Simulation summary

Task: estimate the GGA-PBEsol result for tetragonal AlHfSe in P4/nmm (remark: without LO-TO splitting).
Answer: highest-frequency Γ mode without LO–TO splitting 404 cm^-1

Q: What does HSE give for orthorhombic HfCdCu2Se2Te2 in Fmm2?
A: The D_calc is 6.253 g/cm^3, the mean NN distance is 2.549 Å, the unit-cell edge length a is 8.591 Å, the b-axis length is 8.613 Å, the c-axis length is 11.93 Å and the average nearest-neighbor distance at the 4-coordinate Cu site is 2.550 Å.

Q: What does SevenNet-0+D3(BJ) (machine-learned potential) give for tetragonal ZnBeTe2 in P-4m2?
A: The energy of mixing ΔE_mix (reference states: ZnTe and BeTe, both in space group F-43m) is 26.24 meV/atom.

Task: estimate the r²SCAN result for TaTi5C3 in R3.
Answer: D_calc 6.328 g/cm^3, mean NN distance 2.118 Å, unit-cell edge length a 5.311 Å, c-axis length 14.70 Å and average nearest-neighbor distance at the 3-coordinate Ti site 2.125 Å

Task: estimate the AM05 result for tetragonal In2Cu4TiMg in P4/mmm.
Answer: average volume per atom 15.1 Å³/atom

Q: What does r²SCAN give for tetragonal Sn2Co2Ba in I4/mmm (on the lattice of BaIr2Sn2)?
A: The near-Fermi-level density of states (DOS, window half-width ≈ 0.2 eV) is 0.744 states/eV per atom, the electron spin polarization in an energy window around E_F is -26.22 % and the maximum local spin moment is 1.677 μ_B.

Q: What does PET-OMat-S (machine-learned potential) give for rhombohedral SnPbAg2Cl6 in R3?
A: The G_Hill is 3.39 GPa, the Hill Young's modulus E_H is 9.55 GPa, the elastic stiffness constant C11 is 24.96 GPa, the elastic stiffness constant C12 is 19.58 GPa, the elastic stiffness constant C13 is 12.81 GPa and the elastic stiffness constant C33 is 19.24 GPa.

Task: estimate the r2SCAN+SOC result for RaCaSe2 in R-3m.
Answer: enthalpy of formation -2.22 eV per atom

Task: estimate the r²SCAN result for HfScZnGa in F-43m.
Answer: average volume per atom 18.0 Å³/atom

Task: estimate the r2SCAN+D3(BJ) result for tetragonal SnGaAgO4 in I-4 (on the lattice of AgScSnO4) (remark: doubtful).
Answer: average ε_∞ 3.718 and long-wavelength index of refraction (isotropic average) 1.928

Task: estimate the SG4 result for tetragonal Al2ZnCu4Hf in P4/mmm.
Answer: enthalpy of formation -0.21 eV per atom

Q: What does LDA give for rhombohedral NiAlF6 in R-3 (on the lattice of CrNiF6)?
A: The magnetization M is 0.12 μB/atom.